4H-SiC (P63mc), In on Si's site, on the hexagonal site of Si, net spin 1 μB at charge 0 and 0 μB at charge -1
functional: HISS + one-dimensional multiphonon theory with HSE06 coupling
remark: from an extrapolated curve; near or past the s-wave limit, so it only shows fast capture; such values missed their lab check badly, and real capture can be far faster
direct multiphonon capture cross-section at 300 K (hole capture at charge -1): 5.3e-13 cm²

β-Si$_{3}$N$_{4}$, complex of a phosphorus-on-silicon substitution and a hydrogen interstitial, N↑ − N↓ equivalent to 1 μB at q = -1 and 0 μB at q = -2
functional: HISS + one-dimensional multiphonon theory with HSE06 coupling
remark: it has rearranged away from the named sites; one charge is never the lowest (negative U); such values missed their lab check badly, and real capture can be far faster
direct multiphonon capture cross-section at 300 K (electron capture at charge -1): 5.2e-19 cm²

InGaZnO$_{4}$ (P2/m, #10), complex of an aluminum-on-zinc substitution and a vacant oxygen site, with an ordered cation distribution, O site with local environment 2 Ga + 2 Zn, mean neighbour distance 2.03 Å, net spin moment 1 μB when the charge is +2 and 0 μB when it is +1, in a metastable geometry when it is +2
functional: DD-r²SCAN + one-dimensional multiphonon theory with HSE06 coupling
remark: one charge is never the lowest (negative U); the pair isn't bound at some charges; depends on where the coupling is taken; such values missed their lab check badly, and real capture can be far faster
direct multiphonon capture cross-section at 300 K (hole capture at charge +1): 2e-20 cm²

diamond cubic Si, complex of substitutional selenium and substitutional selenium, N↑ − N↓ equivalent to 1 μB at q = +1 and 0 μB at q = 0
functional: r²SCAN + one-dimensional multiphonon theory with HSE06 coupling
remark: depends on the cell's size; from an extrapolated curve; other routes probably dominate; such values missed their lab check badly, and real capture can be far faster
direct multiphonon capture cross-section at 300 K (electron capture at charge +1): 1.7e-15 cm²

monoclinic HfO2 (P21/c), Li on Hf's site, net spin 1 μB at charge -2 and 0 μB at charge -3
functional: DD-r²SCAN + one-dimensional multiphonon theory with HSE06 coupling
remark: one charge is never the lowest (negative U); the host also self-traps holes; from an extrapolated curve; near or past the s-wave limit, so it only shows fast capture; such values missed their lab check badly, and real capture can be far faster
direct multiphonon capture cross-section at 300 K (hole capture at charge -3): 9.6e-13 cm²

corundum (Al$_{2}$O$_{3}$), phosphorus-on-oxygen substitution, N↑ − N↓ equivalent to 0 μB at q = +1 and 1 μB at q = 0
functional: r²SCAN + one-dimensional multiphonon theory with HSE06 coupling
remark: a lower electronic state was found; from an extrapolated curve; other routes probably dominate; such values missed their lab check badly, and real capture can be far faster
direct multiphonon capture cross-section at 300 K (electron capture at charge +1): 3.6e-16 cm²

α-quartz SiO2 (P3221), interstitial Ir, net spin 2 μB at charge +1 and 1 μB at charge 0, in a metastable form at charge +1
functional: HSE06 + one-dimensional multiphonon theory
remark: from an extrapolated curve; such values missed their lab check badly, and real capture can be far faster
direct multiphonon capture cross-section at 300 K (hole capture at charge 0): 1e-24 cm²
direct multiphonon capture cross-section at 450 K (hole capture at charge 0): 3.1e-24 cm²
direct multiphonon capture coefficient at 300 K (hole capture at charge 0): 6e-18 cm³/s

wurtzite GaN (P6$_{3}$mc, #186), antimony-on-gallium substitution, N↑ − N↓ equivalent to 1 μB at q = +1 and 0 μB at q = 0
functional: HSE06 + one-dimensional multiphonon theory
remark: one vibration describes it poorly; from an extrapolated curve; other routes probably dominate; such values missed their lab check badly, and real capture can be far faster
direct multiphonon capture cross-section at 300 K (hole capture at charge 0): 2.9e-23 cm²
direct multiphonon capture cross-section at 150 K (hole capture at charge 0): 6.6e-24 cm²
direct multiphonon capture cross-section at 450 K (hole capture at charge 0): 1.3e-22 cm²
direct multiphonon capture coefficient at 300 K (hole capture at charge 0): 2.9e-16 cm³/s
activation energy of the capture cross-section near 300 K (hole capture at charge 0): 0.08 eV

w-AlN, germanium-on-nitrogen substitution, N↑ − N↓ equivalent to 3 μB at q = +2 and 2 μB at q = +1
functional: HSE06 + one-dimensional multiphonon theory
remark: such values missed their lab check badly, and real capture can be far faster
direct multiphonon capture cross-section at 300 K (hole capture at charge +1): 1.1e-22 cm²
direct multiphonon capture cross-section at 150 K (hole capture at charge +1): 6e-24 cm²
direct multiphonon capture cross-section at 450 K (hole capture at charge +1): 7.1e-22 cm²
direct multiphonon capture coefficient at 300 K (hole capture at charge +1): 1e-15 cm³/s
activation energy of the capture cross-section near 300 K (hole capture at charge +1): 0.11 eV

monoclinic ZrO$_{2}$ (P2$_{1}$/c, #14), ruthenium-on-zirconium substitution, N↑ − N↓ equivalent to 2 μB at q = 0 and 1 μB at q = -1
functional: r²SCAN + one-dimensional multiphonon theory with HSE06 coupling
remark: the host also self-traps holes; from an extrapolated curve; other routes probably dominate; such values missed their lab check badly, and real capture can be far faster
direct multiphonon capture cross-section at 300 K (hole capture at charge -1): 4.7e-22 cm²

diamond-cubic Ge, substitutional platinum, N↑ − N↓ equivalent to 0 μB at q = 0 and 1 μB at q = -1
functional: HISS + one-dimensional multiphonon theory with HSE06 coupling
remark: the spin is unsure; the carrier changes its orbital on the way; from an extrapolated curve; such values missed their lab check badly, and real capture can be far faster
direct multiphonon capture cross-section at 300 K (electron capture at charge 0): 5.2e-20 cm²

monoclinic Ga$_{2}$O$_{3}$, carbon interstitial, overall spin moment 1 μB when the defect charge is +3, 0 μB when it is +2, metastable arrangement when it is +2
functional: HSE06 + one-dimensional multiphonon theory
remark: one charge is never the lowest (negative U); a lower electronic state was found; one vibration describes it poorly; near or past the s-wave limit, so it only shows fast capture; such values missed their lab check badly, and real capture can be far faster
direct multiphonon capture cross-section at 300 K (electron capture at charge +3): 1.1e-11 cm²
direct multiphonon capture cross-section at 150 K (electron capture at charge +3): 2.3e-11 cm²
direct multiphonon capture cross-section at 450 K (electron capture at charge +3): 6.3e-12 cm²
direct multiphonon capture coefficient at 300 K (electron capture at charge +3): 0.00024 cm³/s
activation energy of the capture cross-section near 300 K (electron capture at charge +3): -0.03 eV